Calculations on the reaction CC(O)O* → CO2* + C* on Ru(10-15) precovered with 14.8 O per nm² (1.35 nm² cell) with harmonic transition-state theory on r²SCAN+rVV10//rev-vdW-DF2 (remark: the same calculation in rev-vdW-DF2 missed its lab check on clean surfaces' barriers; the surface itself rearranges; the layer rearranges into a higher form than its reference, and a lower one may exist; the search may have missed a lower arrangement of the layer) yield a log10 of the site-normalized backward rate constant in s⁻¹ at unit coverages, 300 °C of -7.5.

With DFT-r2SCAN, we obtain for the Zr–K complex (Zr(Si)–K(i)) in low quartz (silicon(IV) oxide) (defect charge of +1) (remark: such values missed their lab check) an O 1s binding energy shift relative to defect-free bulk in the initial-state approximation (single atom 3.1 Å from the defect centre) of 0.96 eV, an O 1s binding energy shift relative to defect-free bulk in the initial-state approximation (single atom 3.3 Å from the defect centre) of 0.95 eV, a Si 2p binding energy shift relative to defect-free bulk in the initial-state approximation (single atom 3.5 Å from the defect centre) of 0.97 eV, an O 1s binding energy shift relative to defect-free bulk in the initial-state approximation (single atom 3.6 Å from the defect centre) of 0.42 eV, a Si 2p binding energy shift relative to defect-free bulk in the initial-state approximation (single atom 3.6 Å from the defect centre) of 1.12 eV and an O 1s binding energy shift relative to defect-free bulk in the initial-state approximation (single atom 3.7 Å from the defect centre) of 1.18 eV.

Calculations on an In atom (bonded to 5 O; to 6 O without the defect; 2.25 Å from the defect) at an O vacancy (charge 0; the missing O was bonded to 2 In and 1 Ga; nearest metals Ga at 1.6 Å, In at 2.0 Å, In at 2.3 Å, In at 3.6 Å and In at 3.7 Å) in In-Ga-O in the amorphous phase (In:Ga at. ratio 1:1) with HSE06 on r²SCAN geometries (remark: such values missed their lab check, which had only other elements; a learned potential made the glass) yield a C_Q(¹¹⁵In) of -340 MHz.

Calculations on C2H6(ads) → C2H5(ads) + H(ads) on Al/Cu-terminated η2-CuAl(001) in the b < c < a axis setting with rev-vdW-DF2 yield a stretched C-H bond length in the TS geometry (bond breaking) of 1.58 Å, an abs(ν_imag) at the TS, rigid slab of 1170 1/cm, a net Bader charge on the adsorbate in the activated complex of -0.58 e and a ΔE_ZPE‡ for the forward reaction of -0.17 eV.

Calculations on a C atom (bonded to H and 2 C; one of 5 alike) of intact adsorbed aniline on bare GaAs(110) (coverage 0.74 per nm²) with r²SCAN ΔSCF on r²SCAN+rVV10 geometries (remark: not checked against measurements; less sure, as electrons probably drifted into a level that the hole pulls down) yield a C 1s core-level shift (CLS) vs. C bonded to H and 2 C in gas-phase aniline, averaged over 5 such atoms of 0.00 eV and a final-state (screening) part of the C 1s shift (relative to C bonded to H and 2 C in gaseous aniline, a mean over 5 such atoms) of -1.23 eV.

With r²SCAN+rVV10, we obtain for the Rh(100) surface carrying 7.0 adsorbed sulfur atoms per nm², with no termination before adsorption (periodic surface cell, 1.15 nm² in area) (remark: its electronic state is in doubt; r2SCAN+rVV10's magnetism here may be an artefact) a q_S from Bader charge analysis, averaged over added S with 4 Rh in the first coordination shell of -0.31 e and a d_S-Rh (avg.), added S bound to 4 Rh of 2.317 Å.

With HSE06 (relaxed in HSE06) + transition-state theory with r²SCAN prefactors, we obtain for interstitial H in amorphous In-Ga-Zn oxide (In:Ga:Zn = 2:1:2) (161-atom sample no. 7) (remark: a learned potential made the glass; the activation energy is too high, to judge by measurements) an activation energy of diffusion for the defect in the +1 charge state, 100–400 °C of 1.23 eV and a base-10 logarithm of the diffusivity prefactor D_0 in cm²/s in the +1 charge state, 100–400 °C of -1.1.

With DFT-HSE06, we obtain for Nb on Hf's site next to a vacancy of O in monoclinic HfO2 (P21/c) (charge +2, spin 1/2, on the O site with 3 Hf at a mean 2.08 Å, about C1 symmetry, nucleus: Hf with 6 O at 2.02 to 2.21 Å, 3.47 Å from the atom with the most spin) (remark: hardly checked against measurements for such a metal; the isotropic part lacks core polarization) a principal component of A(¹⁷⁷Hf) with the smallest absolute value of 5.52 MHz, a ¹⁷⁷Hf principal hyperfine coupling constant (middle by magnitude) of 7.69 MHz and a ¹⁷⁷Hf HFC principal value A_ii (greatest in magnitude) of 22.3 MHz.

Calculations on AlN with 6.25% cation-site Hf doping compensated by 2.08% cation-site vacancies in the layered-hexagonal (h-BN-type) phase, layers held planar (wz (0001) in-plane lattice, ε_∥ = +3%, 1 SQS, Al44Hf3N48) with DFT (LDA) (remark: not checked against measurements) yield an a-axis lattice parameter of 3.216 Å and a c-axis lattice parameter of 4.279 Å.

Calculations on the reaction O-H* + O-AlEt2* → (O)2AlEt* + C2H6 (later ligand exchange; following O-H* + AlEt3 → O-AlEt2* + C2H6; the grafted Al is bonded to one O and one OH of the surface) on a-Ta2O5 with 4.7 OH/nm² (slab model with a 1.27 nm² lateral cell) with r²SCAN+rVV10 (remark: one patch of a glass that a learned potential made) yield a R(H-C) in the transition-state geometry, new bond of 1.52 Å, a d(O–H) at the TS (bond cleaved) of 1.19 Å, a d(Al–C) at the TS (bond cleaved) of 2.13 Å and a lower limit of the transition-state imaginary frequency of 1223 1/cm.

Calculations on Y migration by the vacancy mechanism in MoC (P-6m2) (on Mo's site, paired with a vacancy of Mo) with RPBE on r²SCAN geometries (remark: not checked against measurements; activation energies built on it missed their lab check) yield a migration barrier within the (001) plane of 3.47 eV, an upper-bound activation energy for migration in three dimensions of 3.52 eV and a peak energy of the highest impurity–vacancy exchange step, measured from the most strongly bound impurity–vacancy pair of 1.20 eV.

Calculations on the band of the free N-H stretch of hydrogen-bonded NH2 bonded to Hf and Si (one mode per cell) at the reacting site after the step N-H* + HfBr4 → N-HfBr3* + HBr on (0001) face of beta-Si3N4 carrying 6.0 NH2 sites and 6.0 NH sites per nm² (computational cell 1.5 nm² in area) with rev-vdW-DF2 (remark: not checked against measurements; the product may have lower forms) yield an infrared intensity I_⊥ (per cell, field perpendicular to the surface plane) of 9.4 km/mol.

Calculations on Mn diffusion by exchange with a vacancy in cubic ruthenium monosilicide (Pm-3m, cubic) (replacing ruthenium, with a ruthenium-site vacancy as its partner) with PBEsol on r²SCAN geometries (remark: the same calculation in r2SCAN missed its lab check; an upper bound; sensitive to the numerical settings) yield an extrinsic diffusion activation energy (fixed vacancy concentration) of 4.36 eV.

With HISS, we obtain for an O vacancy near the interface of Al2O3 on In-terminated InAs(001) (3.2 Å into the amorphous Al2O3 from interface 2, the lower cation-terminated (001) face of InAs against Al2O3, at a site bonded to 3 Al, Fermi level at the VBM of InAs, against O2 molecules) (remark: one site in one model; a nearby site is lower; a lower state of another sort isn't counted; not checked against measurements) a formation energy for a defect charge of 0 of 6.58 eV.

With ωB97M-V//r²SCAN+rVV10, we obtain for the reaction Al* + 3 F* + Hdmae(g) → Al vacancy + AlF2(dmae)(g) + HF(g) (dmae = 2-dimethylaminoethoxide) at a top Al atom (originally bonded to 5 F) on α-AlF3(01-12) at its fivefold site (1.92 nm² cell) (remark: r2SCAN+rVV10 missed its lab check on which materials etch) a net reaction energy per atom removed of 4.57 eV.

With DD-PBE0 on HSE06 geometries, we obtain for a complex of Sc incorporated on the Si sublattice and vanadium incorporated on the Si sublattice in 4H-carborundum (P63mc, hexagonal) (4H polytype, charge -1, spin 1/2, on the quasi-cubic site of Si and the quasi-cubic site of Si, about C1 symmetry, nucleus: Sc with 4 C at 2.10 to 2.14 Å, part of the defect, 3.09 Å from the atom with the most spin) (remark: not checked against measurements) an eQV_zz/h at the ⁴⁵Sc nucleus of -7.60 MHz.

Calculations on Ge-H bond oxidation by H2O2 with HF in aqueous solution, GeH2(SiH3)-H cluster model of SiGe (extra explicit H2O: 3, etchant: 1 M and preassociated, oxidation: single-step) with r²SCAN-D4/SMD//B3LYP-D4 (remark: this method missed its lab check) yield a reactant-complex free energy at 25 °C, referenced to the free reactants of 26.6 kJ mol⁻¹, a transition-state Gibbs free energy relative to separated reactants, Ge-O and H-O formation, Ge-H and O-O cleavage and H transfer at 25 °C of 84.4 kJ mol⁻¹ and a G(product complex) − G(separated reactants) at 25 °C of -342.4 kJ mol⁻¹.

With r²SCAN+rVV10, we obtain for the band of the skeletal bend at N bonded to two C and two Ir (mixed with the antisymmetric Ir-N stretch of N bonded to two C and two Ir; skeletal bend at Ir bonded to 9 Ir and N; the 2nd highest in wavenumber of 3 such; one mode per cell) at the reacting site before the step NMe2* + H* → HNMe2 (earlier: HNMe2 dissociates at a bond to H) on bare Ir(111) (1.0 nm² cell) (remark: such values missed their lab check in r2SCAN+rVV10) an ω_harm of 453 1/cm and a harmonic freq. (deuterated, H → D) of 405 1/cm.

With transition-state theory on RPBE with r²SCAN+rVV10's prefactor, we obtain for a single Cu adatom on Al(111) with 0.25 ML Ru substituted into the top layer (remark: not checked against measurements; a lower site was missed; a lower site may have been missed; the adatom is metastable, as it's lower once it enters or rearranges the surface; the adatom is partly embedded, or the surface buckles under it; the added element's arrangement is assumed; the prefactor is assumed, and may be tenfold off; only a scale, as the barrier is under 3 kT) a surface exchange rate per path for the adatom at 25 °C of 5e+12 s⁻¹, a surface exchange rate per path for the adatom at 100 °C of 4.9e+12 s⁻¹, a surface exchange rate per path for the adatom at 250 °C of 4.9e+12 s⁻¹ and a surface exchange rate per path for the adatom at 400 °C of 4.8e+12 s⁻¹.

Calculations on a regular Si-O bond near the interface of HfO2/SiO2 on a Si0.75Ge0.25(001) layer strained to Si (0.5 Å into the amorphous SiO2 from interface 1, the upper (001) face of Si0.75Ge0.25 against SiO2, total charge 0, reaction: Si-O + H2O → Si-OH + H-O) with HISS (remark: one path at one site in one model; the molecule starts bonded to another atom; may include a change elsewhere in the stack; the end differs between HSE06 and r2SCAN; not checked against measurements) yield an energy change of the reaction (products minus reactants) of 1.63 eV.

With r²SCAN+rVV10, we obtain for WF6 adsorbed on fluorinated rutile GeO2(110), with 5.6 terminal F and 5.6 bridging F per nm² (coverage 0.93 per nm², intact) (remark: not checked against measurements; depends on the slab's thickness) an E_ad (negative values indicate attraction to the surface) of -0.35 eV.

Calculations on an O atom (bonded to 1 Ga and 2 Zn at 1.81 to 1.92 Å) in Ga-Zn-O in the amorphous phase (Ga:Zn at. ratio 2:1) (non-defective cell, melt-quench realization 7) with LAK on r²SCAN geometries (remark: such values missed their lab check; a learned potential made the glass) yield a NQCC C_Q for ¹⁷O of 5.32 MHz.

With a mean-field microkinetic model on optB88-vdW//rev-vdW-DF2 (worse than guessing on published processes), we obtain for thermal ALD of RuAl on Al/Ru-terminated RuAl(110) from Ru(tmm)(CO)3, then AlH(CH3)2 (doses: 10 Pa for 2 s then 100 Pa for 10 s, with 5 s purges, tmm: trimethylenemethane) (remark: this model missed its lab check; the model has no sink for the precursor's carbon, so any that stays limits growth; the cycles deposit an excess of the co-reactant's metal, with solid C favoured; the co-reactant alone keeps depositing its own metal) a net Al gain per ALD cycle at a substrate temperature of 200 °C of 57 atoms/nm² and a net Ru gain per ALD cycle at a substrate temperature of 200 °C of 0.041 atoms/nm².

Calculations on the gas-phase protolysis Pt(CH3)3Cp + HI → Pt(CH3)3I + CpH with transition-state theory with Eckart tunneling on ωB97M-V//ωB97X-D3(BJ) (remark: this method missed its lab check on rates) yield a log10(k_∞/k_coll) at 100 °C of -16.3, a log10(k_∞/k_coll) at 200 °C of -13.8, a log10(k_∞/k_coll) at 300 °C of -12.2 and a log10(k_∞/k_coll) at 400 °C of -11.1.